| formula | space group | method | result | experiment |
|---|---|---|---|---|
| YFeO3 | R3c | r²SCAN | density 5.51 g/cm3; formation energy ΔE_cp relative to the most competing phases 47 meV atom⁻¹; cohesive energy 6.23 eV/atom | YFeO3 (perovskite, Pnma): density = 5.667 g/cm³ (from unit-cell volume) |
| ScGaTe2Se | P-3 | r²SCAN+rVV10 | density 5.21 g/cm3; formation energy ΔE_cp relative to the most competing phases 56 meV atom⁻¹; cohesive energy 4.03 eV/atom | - |
| Hf2Ti3N4 | P-3m1 | r²SCAN | density 8.96 g/cm3; formation energy ΔE_cp relative to the most competing phases 65 meV atom⁻¹; cohesive energy 6.84 eV/atom; DOS at the Fermi level 0.37 per eV per atom | - |
| cubic SrVO3 | - | r²SCAN+rVV10 | density 5.51 g/cm3; formation energy ΔE_cp relative to the most competing phases -31 meV atom⁻¹; cohesive energy 6.20 eV/atom; DOS at the Fermi level 0.27 per eV per atom | - |
| Ba2ScCrN4 | P-1 | r²SCAN | density 5.15 g/cm3; formation energy ΔE_cp relative to the most competing phases 165 meV atom⁻¹; cohesive energy 5.01 eV/atom; DOS at the Fermi level 0.11 per eV per atom | - |
| ZrTaOs | Imma | r²SCAN | density 13.90 g/cm3; cohesive energy 7.71 eV/atom; DOS at the Fermi level 0.734 per eV per atom | - |
| YMn2B2 | I4/mmm | r²SCAN | density 5.88 g/cm3; formation energy ΔE_cp relative to the most competing phases 51 meV atom⁻¹; cohesive energy 4.98 eV/atom; DOS at the Fermi level 0.42 per eV per atom | - |
| ScNi4Si3 | Cmcm | r²SCAN | density 6.06 g/cm3; formation energy ΔE_cp relative to the most competing phases 29 meV atom⁻¹; cohesive energy 5.27 eV/atom; DOS at the Fermi level 0.48 per eV per atom | - |
| AuGaSiO5 | Pnma | r²SCAN | density 5.67 g/cm3; formation energy ΔE_cp relative to the most competing phases 115 meV atom⁻¹; cohesive energy 4.86 eV/atom | - |
| Sr2CuNiCoFeN4 | P1 | r²SCAN | density 5.62 g/cm3; cohesive energy 4.42 eV/atom; DOS at the Fermi level 0.222 per eV per atom | - |
| Y2Ga3 | Immm | r²SCAN | density 5.95 g/cm3; formation energy ΔE_cp relative to the most competing phases 105 meV atom⁻¹; cohesive energy 4.02 eV/atom; DOS at the Fermi level 0.57 per eV per atom | - |
| NiFeCrS4 | Imma | r²SCAN | density 4.11 g/cm3; formation energy ΔE_cp relative to the most competing phases -13 meV atom⁻¹; cohesive energy 4.24 eV/atom | - |
| Cr2SbO6 | P42/mnm | r²SCAN+U | density 5.75 g/cm3; formation energy ΔE_cp relative to the most competing phases 8 meV atom⁻¹; DOS at the Fermi level 0.25 per eV per atom | - |
| SrCrF6 | C2/m | r²SCAN+U | density 4.21 g/cm3; formation energy ΔE_cp relative to the most competing phases -62 meV atom⁻¹ | - |
| Cu3AlAs2 | P63/mmc | r²SCAN+rVV10 | density 6.53 g/cm3; formation energy ΔE_cp relative to the most competing phases 239 meV atom⁻¹; cohesive energy 3.67 eV/atom; DOS at the Fermi level 0.50 per eV per atom | - |
| ScAl3C3 | Pbca | r²SCAN | density 3.33 g/cm3; formation energy ΔE_cp relative to the most competing phases -84 meV atom⁻¹; cohesive energy 5.88 eV/atom | - |
| GaSi2 | Imm2 | r²SCAN | density 3.46 g/cm3; formation energy ΔE_cp relative to the most competing phases 188 meV atom⁻¹; cohesive energy 3.87 eV/atom; DOS at the Fermi level 0.12 per eV per atom | - |
| Ru2WO7 | P21 | r²SCAN+rVV10 | density 7.55 g/cm3; formation energy ΔE_cp relative to the most competing phases 30 meV atom⁻¹; cohesive energy 5.82 eV/atom; DOS at the Fermi level 0.25 per eV per atom | - |
| Ag2HfSiO5 | P212121 | r²SCAN | density 7.32 g/cm3; formation energy ΔE_cp relative to the most competing phases 41 meV atom⁻¹; cohesive energy 5.75 eV/atom | - |
| Gd2MgO4 | Fd-3m | r²SCAN | density 6.40 g/cm3; formation energy ΔE_cp relative to the most competing phases 227 meV atom⁻¹; cohesive energy 6.30 eV/atom | - |
| ZrFe2Si2 | I4/mmm | r²SCAN | density 6.03 g/cm3; formation energy ΔE_cp relative to the most competing phases -11 meV atom⁻¹; cohesive energy 5.43 eV/atom; DOS at the Fermi level 0.26 per eV per atom | - |
| wurtzite-derived Mg2SbN3 | Cmc21 | r²SCAN+rVV10 | density 4.38 g/cm3; formation energy ΔE_cp relative to the most competing phases 28 meV atom⁻¹; cohesive energy 4.05 eV/atom | - |
| Al2Ti3O5 | Pmma | r²SCAN+U | density 4.37 g/cm3; formation energy ΔE_cp relative to the most competing phases 137 meV atom⁻¹ | - |
| CuMgSiO4 | P42/m | r²SCAN+U | density 3.46 g/cm3 | - |